Calculated properties

We ran r2SCAN on ordered SrNi₂Sb₁.₅As₀.₅ (space group P-4m2) and found that its ħω_p is 3.71 eV, its RMS Fermi velocity is 4.17 ×10⁵ m/s, its λ × ρ_0 is 16.8 ×10⁻¹⁶ Ω m², its ω_p,min is 2.36 eV, its maximum plasma frequency is 4.23 eV and its figure of merit ρλ along the optimal transport axis is 13.2 ×10⁻¹⁶ Ω m².

We ran r²SCAN+rVV10 on ZrSeS (space group Pmn2₁) and found that its d_NN(Zr–S) is 2.55 Å and its d_NN(Zr–Se) is 2.69 Å.

We ran r2SCAN on Rb₂Cu(SO₄)₂·6H₂O (space group P2₁/c) and found that its Cu atomic magnetic moment μ(Cu) is 0.75 μ_B.

When VNi₈B₂ (space group C2/m) is calculated with r2SCAN, the average Bader charge of V is 1.12 e, the average Bader charge of Ni is -0.08 e and the average Bader charge of B is -0.25 e.

We ran r2SCAN on Heusler LiAg₂Sn (remark: metallic, and in good metals electrons carry most of the heat) and found that its K/G is 3.69, its longitudinal sound velocity v_L is 3.47 km s⁻¹, its shear sound velocity is 1.55 km s⁻¹, its Debye-averaged speed of sound is 1.75 km s⁻¹, its Debye characteristic temperature is 198 K and its minimum lattice thermal conductivity is 0.53 W/m-K.

When K₃NaPd₂F₉ (space group P-3m1) is calculated with r2SCAN, the Curie-Weiss temperature θ_CW is -35 K.

We ran r2SCAN on TaNb5 (space group Cmmm) and found that its elastic modulus c44 is 19.5 GPa, its elastic modulus c55 is 59.0 GPa and its elastic modulus c66 is 24.2 GPa.

When RbSrCeCl₆ (space group P-31c) is calculated with r²SCAN+U, the formation energy relative to the convex hull is 49 meV atom⁻¹ and the ρ_calc is 2.64 g/cc.

When SrCaAgGe (space group F-43m) is calculated with r2SCAN, the ħω_p is 3.89 eV, the RMS Fermi velocity is 4.84 ×10⁵ m/s and the λ × ρ_0 is 19.6 ×10⁻¹⁶ Ω m².

When CaFe₂Si₂B (space group P4/mmm) is calculated with r2SCAN, the Ca 3d contribution to N(E_F) in states per eV per Ca atom is 0.21, the Fe 3d contribution to N(E_F) in states per eV per Fe atom is 0.53, the Si 3p contribution to N(E_F) in states per eV per Si atom is 0.20 and the B 2p contribution to N(E_F) in states per eV per B atom is 0.077.

We ran r2SCAN on CaIn₂N₂ (space group R-3m) and found that its R(450 nm) is 28 %, its R(550 nm) is 36 %, its R(633 nm) is 39 % and its R(650 nm) is 40 %.

We ran r2SCAN on pseudowollastonite-type BaGeO₃ (space group C2/c) and found that its O 2p orbital occupancy per atom is 5.2 and its occupied O 2p band center relative to the valence band maximum is -1.52 eV.

When Sc5SnSe4 (space group I4/m) is calculated with r2SCAN, the elastic modulus c16 is 22.2 GPa.

When Cr₂ZrO₈ (space group P-3m1) is calculated with r²SCAN+rVV10, the average Bader volume per Cr atom is 7.0 Å^3, the average Bader volume per Zr atom is 10.2 Å^3 and the average Bader volume per O atom is 15.8 Å^3.

We ran HSE06 on ordered VBr₂.₅Cl₀.₅ (space group P1) and found that its magnitude of the largest V magnetic moment within atomic spheres is 1.77 μ_B.

When K₅CoO₂Te (space group P4/mmm) is calculated with r²SCAN+rVV10, the size of the O NMR quadrupolar coupling C_Q is 0.379 MHz, the highest ν_NQR(O) is 0.114 MHz, the EFG V_zz (Te) is 1.23 ×10²¹ V/m² and the η_Q(Te) is 0.00.